h-BN, point defect Al_B, at the measured lattice, charge -1, spin 1/2, about Cs symmetry, nucleus: B with 3 N at 1.44 to 1.45 Å, 2.53 Å from the atom with the most spin, mean of 2 alike; r2SCAN on HSE06 geometries (remark: this charge is never the stable one); CQ(¹¹B) 3.65 MHz; N↑ − N↓ in the atom's Voronoi cell 0.024 electrons
reaction Al(CH3CH(CH2)CH3)2(Me-amd)* → Al(CH3CH(CH2)CH3)2* + Me-amd* on Al-terminated NiAl(100), Me-amd: N,N'-dimethylacetamidinate; rev-vdW-DF2 (remark: this method puts whole depositions too far uphill); ΔE_rxn (species adsorbed separately) -0.22 eV
amorphous In-Ga oxide (In:Ga = 1:5), O atom (bonded to 1 In and 2 Ga; 3.48 Å from the defect) at interstitial H (charge +1; as a hydroxyl; nearest metals Ga at 2.5 Å, Ga at 2.6 Å, In at 2.8 Å, Ga at 2.8 Å and In at 2.9 Å); r2SCAN meta-GGA (remark: such values missed their lab check; a learned potential made the glass); ¹⁷O quadrupole coupling constant (C_Q) 4.85 MHz; electric field gradient asymmetry parameter 0.81
amorphous InZnO_x (In/Zn = 1/3), 17 non-hydroxyl O atoms (those within 4 Å of the defect) at two interstitial H from a split H2 (charge 0; as one H on metal and a hydroxyl; the metals nearest to either H are Zn at 1.6 Å, Zn at 1.7 Å, Zn at 2.5 Å, Zn at 2.5 Å and In at 2.7 Å); r2SCAN meta-GGA (remark: not checked against measurements; a learned potential made the glass; includes a lasting rearrangement of the glass); mean initial-state ΔEB(O 1s) relative to the same atoms with no defect 0.01 eV
gas-phase dissociation SnH3(hmds) → SnH2(hmds) + H, hmds: bis(trimethylsilyl)amido; B2GP-PLYP-D3(BJ)//ωB97X-D3(BJ) (remark: not checked against measurements); bond dissociation energy at 0 K 3.05 eV
Me3SiH on bare Cu(100), coverage 0.99 per nm², intact; rev-vdW-DF2; shortest H(adsorbate)-Cu(surface) bond length 1.74 angstrom
GaN, point defect W_i, charge +2, spin 1, about Cs symmetry, nucleus: Ga with 4 N at 1.91 to 2.00 Å, 2.86 Å from the atom with the most spin; HSE06 hybrid DFT (remark: the isotropic part lacks core polarization); ⁶⁹Ga isotropic hyperfine coupling 45.2 MHz; ⁶⁹Ga anisotropic hyperfine parameter b (A∥ = a + 2b) 2.23 MHz
gas-phase ligand exchange Ni(dmap)2 + Si2H6 → NiH(dmap) + CH3N(CH3)CH2CH(CH3)OSiH2SiH3, dmap: 1-dimethylamino-2-propoxide; PBE0-D3(BJ)//ωB97X-D3(BJ) (remark: not checked against measurements); TS enthalpy at 298 K vs. separated reactants (triplet path, step 2 of 2) -5.3 kJ/mol
near-interfacial La atom occupying one Si site in a stack of SiO2 on the polar planes of 4H-SiC, 0.9 Å into the 4H-SiC from interface 2, the C face, (000-1), of 4H-SiC against SiO2, at a site bonded to 4 C, Fermi level at the VBM of 4H-SiC, against double hcp La and Si; r2SCAN meta-GGA (remark: one site in one model; includes a wider rearrangement of the stack; not converged with the cell's size; its depth differs with its charge; not checked against measurements); ΔHf (q = -3) 9.46 eV
F-terminated monoclinic HfO2(001) (7.6 bridging F/nm²), surface Hf atom (bonded to 5 O and 2 F, and to O of the adsorbate; 1.3 Å below the adsorbate-free surface's top heavy atom) beside intact adsorbed H2O2, coverage 0.95 per nm²; r2SCAN ΔSCF on r2SCAN+rVV10 geometries (remark: its lab check passed, but had no case like this; one of several forms of this termination; the surface is metastable, as it has a lower form; its calibration, in a metal, may not carry over; less sure for a transition metal in a compound); Hf 4f7/2 binding energy (referenced to the vacuum level of the adsorbate-free surface, calibrated to one measured line) 23.09 eV
the reactant complex of the gas-phase protolysis WH2Cp2 + CH3C(O)OH → WH2(CH3C(O)O)Cp + CpH, singlet; ωB97M-V//ωB97X-D3(BJ) (remark: not checked against measurements); H_rel (298 K, separated reactants as zero) -39.3 kJ/mol
dimerized Si(100)-(2×1) with one terminal Si-H bond per dimer atom, etch step (*Si)2SiI2 → the surface without it + SiI2(g) (SiI2 leaving; once the site has reacted with 1 HI), 1.18 nm² cell; HSE06-D3(BJ)//r2SCAN+rVV10 (remark: r2SCAN+rVV10 missed its lab check on desorption); energy change on reaction to the separated products 3.68 eV
O vacancy capturing one H in amorphous Sn-Zn-O (Sn:Zn = 1:2), mean over sites; DD-PBE0 (remark: a learned potential made the glass; not checked against measurements); energy change per H on filling the vacancy from H2 gas (negative if energy is released), charge state 0 when empty and +1 when filled, EF = EC 0.31 eV; energy change per H on filling the vacancy from H2 gas (negative if energy is released), charge state +2 when empty and +1 when filled, EF = EC -1.12 eV
rhombohedral LaAlO3 (R-3c), F on O's site next to N on O's site, charge 0, atom: N with 2 Al at 1.88 to 1.91 Å and 4 La at 2.52 to 2.76 Å, part of the defect; HSE06 ΔSCF on r2SCAN geometries (remark: such values missed their lab check); ΔEB(N 1s) relative to N_O (q = -1) 0.23 eV
TaBr* dissociation to Ta* + Br* on Si-terminated TaSi2(10-12) at a preadsorbed Cl density of 3.9 nm⁻², 1.53 nm² cell; harmonic transition-state theory on RPBE//rev-vdW-DF2 (remark: an adsorbed state may be short-lived; only an estimate, as no saddle converged); log10(k_rev/s⁻¹) at 300 °C, per site at unit coverages 6.2
AlN, point defect Ru_i, charge +2, no free-carrier scattering, 1e20 defects/cm³; r2SCAN + T-matrix and Boltzmann transport (remark: this method missed its lab check on dopants that give free carriers; the defect's scattering is probably a little low); mean phonon-defect scattering rate at 2 THz (force-constant perturbation only) 0.33 ns⁻¹; mean phonon-defect scattering rate at 3 THz (force-constant perturbation only) 1.6 ns⁻¹; mean phonon-defect scattering rate at 4 THz (force-constant perturbation only) 5.5 ns⁻¹; mean phonon-defect scattering rate at 6 THz (force-constant perturbation only) 140 ns⁻¹; mean phonon-defect scattering rate at 8 THz (force-constant perturbation only) 130 ns⁻¹; mean phonon-defect scattering rate at 12 THz (force-constant perturbation only) 190 ns⁻¹
rock-salt MgO supercell with 8 of its 16 Mg atoms replaced by Zn, one quasi-random cell, stress-free, space group P1, pseudocubic axes a ≤ b ≤ c, single domain at 0 K and fixed strain; r2SCAN+rVV10 with PBEsol's Born charges and ε∞ (remark: this method missed its lab check; r2SCAN+rVV10 misses the rise in permittivity seen in real (Be,Mg)O films); average static permittivity ⟨εs⟩ 15.0; εa(0) 15.1; static relative permittivity along the b axis 14.8; static εr along c 15.2
α-quartz SiO2(0001) with 9.7 geminal silanols per nm² after 9.7 OH per nm² were exchanged for F, one impact of a neutral 50 eV Ar atom, incident along the normal, aimed at a point 0.1 Å from the highest Si atom, on a line that passes 0.91 Å from F 1.3 Å above the top and 0.10 Å from Si at the top, slab at 0 K; r2SCAN+rVV10 on r2SCAN geometries (remark: not checked against measurements; one trajectory, not a mean); E(relaxed slab) + E(departed species at rest) − E(initial slab) − E(free projectile) 7.87 eV
As2GaIn, In primary knock-on atom (PKA), CuAu-ordered zinc blende structure, bonded to 4 As, 144-atom cell at 0 K, kicked along [1 0.68 -0.52], 62° from pointing at a bonded neighbour, on a line that passes 1.3 Å from the As atom 4.7 Å ahead, one trajectory after a recoil of 10.9 eV; PBEsol on r2SCAN geometries (remark: not checked against measurements); max. PE over trajectory frames (perfect lattice taken as zero) 7.39 eV
gas-phase abstraction Rh(MeCp)(chd) + OH → Rh(cyclo[CH2CHCHCHCHCH])(MeCp) + H2O, chd: 1,3-cyclohexadiene; r2SCAN-D4//ωB97X-D3(BJ) (remark: the same calculation in ωB97M-V missed its lab check on activation energies; part of the path wasn't followed, so the barrier may be higher); activation enthalpy at 298 K relative to the separated reactants on the doublet surface -95.1 kJ/mol
α-Al2O3(0001), initially bare, with O replaced by 2 F at 2.9 per nm², recoil ejection of F from the surface, kick along the outward normal to the F atom, which has 2 F-Al bonds to the surface and lies 0.32 Å below the highest atom, 1.37 nm² cell at 0 K; r2SCAN meta-GGA; pre-kick mean F-Al bond length to the surface 1.87 angstrom; net Bader charge of the kicked fluorine atom prior to recoil -0.87 e; mean Bader charge ⟨q_Al⟩ of its bonding partners before the recoil 2.51 e
HfSiO4 (I41/amd), Sb on Hf's site, charge -2, spin 1/2, about D2d symmetry, nucleus: Si with 4 O at 1.61 to 1.65 Å, 3.03 Å from the atom with the most spin, mean of 2 alike; r2SCAN on HSE06 geometries (remark: this charge is never the stable one); N↑ − N↓ in the atom's Voronoi cell 0.011 electrons
Ru(0001)-(2×2) with 0.25 ML of O in hcp sites, Cl atom (bonded to Al, and to Ru of the surface; one of 2 alike) of intact adsorbed AlMeCl2, coverage 0.99 per nm²; r2SCAN ΔSCF on r2SCAN+rVV10 geometries (remark: its lab check passed, but had no case like this); Cl 2p3/2 core-level binding energy (CLBE, Fermi-level reference, aligned to one measured peak) 198.83 eV
zircon (O4SiZr), point defect Al_Si, charge 0, spin 1/2, about Cs symmetry, nucleus: Al with 4 O at 1.70 to 1.82 Å, part of the defect, 1.82 Å from the atom with the most spin; r2SCAN on HSE06 geometries (remark: a lower, rearranged state exists); N↑ − N↓ in the atom's Voronoi cell -0.009 electrons
polar orthorhombic (space group No. 29) ZrO2 with Sr on 3.12% of cation sites, compensating V_O on 1.56% and uncompensated V_O on 3.12% of O sites, stress-free, one quasi-random Zr31SrO61 cell, uniform polarization reversal with the polar and spacer layers swapping roles; DFT-LDA (remark: not checked against measurements); activation barrier for ferroelectric switching 36.8 meV per formula unit; energy difference between the reversed and initial states at fixed dopant positions 28.8 meV per formula unit; ferroelectric polarization Ps along c, half of the total reversal 2P_s 49.1 μC/cm2
a-InGaZnO4 model prepared by cooling at 3 K/ps, O atom (bonded to 3 In and 1 Ga; 3.63 Å from the defect) at interstitial H (charge -1; as H on metal; nearest metals Zn at 1.6 Å, Ga at 1.7 Å, Zn at 3.0 Å, Ga at 3.2 Å and In at 3.3 Å); r2SCAN meta-GGA (remark: such values missed their lab check; a learned potential made the glass; usually not the lowest form at this charge); ¹⁷O quadrupole coupling constant (C_Q) 3.68 MHz; electric field gradient asymmetry parameter 0.20
amorphous In-Ga-Zn oxide (In:Ga:Zn = 2:1:3), O atom (bonded to 1 In, 1 Ga and 1 Zn; 3.03 Å from the defect) at an O vacancy (charge +2; the missing O was bonded to 1 In, 1 Ga and 2 Zn; nearest metals Zn at 2.2 Å, Ga at 2.3 Å, Zn at 2.4 Å, In at 2.6 Å and Zn at 3.4 Å); r2SCAN meta-GGA (remark: such values missed their lab check; a learned potential made the glass); ¹⁷O quadrupole coupling constant (C_Q) 4.85 MHz; electric field gradient asymmetry parameter 0.71
GeSe2 in non-crystalline form, one NH3 molecule, at one cell's bottleneck, centred 2.15 Å from the nearest atom of the undisturbed glass, closest contact H to Se 2.62 Å; PBE0-D3(BJ) on r2SCAN+rVV10 geometries (remark: not checked against measurements; a learned potential made the glass; one of the path's saddles is unconfirmed, so the barrier may be too low; a lower path may be missing); ETS − E_gas for permeation (TS: highest point of the easiest path through the glass, gas: free-gas reference state) 0.31 eV; Ea for diffusion (highest transition state on the easiest route through the glass vs. the most stable site) 1.53 eV
fluorinated (-111) surface of monoclinic HfO2 with 18.3 F atoms per nm², reaction Hf(NH3)* + 4 F* → Hf vacancy + HfF4(NH3)(g) at a top Hf atom (originally bonded to 6 F; already out on the surface, 6.3 Å from its lattice site), in a rebuilt form of the surface, 1.31 nm² cell; ωB97M-V//r2SCAN+rVV10 (remark: not checked against measurements; the surface has many rebuilt forms, and lower ones may exist; the surface is metastable, as it has a lower form); energy required for desorption of the etch product 3.07 eV
entrance-channel complex of the gas-phase WO2Cl2 + GeH3 → WO2Cl + GeH3Cl abstraction, doublet; ωB97X-D3(BJ); scissile W–Cl bond distance 2.31 angstrom; bond order (Mayer) of the W–Cl bond broken on going from reactants to products 0.97; Ge-Cl internuclear distance for the bond formed in going from reactants to products 3.14 angstrom; Mayer bond order of the Ge–Cl bond formed in the reaction 0.09
AlNTi2 (P63/mmc), chromium diffusion by exchange with a vacancy, on Al's site, paired with a vacancy of Al; PBEsol on r2SCAN geometries (remark: not checked against measurements); impurity–vacancy binding energy (positive if attractive) -0.04 eV
(111)-oriented bixbyite In2O3 with a bare surface, Cl atom (in Cl4Ta; bonded to Ta; one of 2 alike) of reacted TaCl5 (split into Cl4Ta (on In and O) and Cl (on In)), coverage 0.56 per nm²; HSE06 ΔSCF on r2SCAN+rVV10 geometries (remark: its lab check passed, but had no case like this; other products may be lower); Cl 2p3/2 binding energy (referenced to the vacuum level of the adsorbate-free surface, calibrated to one measured line) 203.84 eV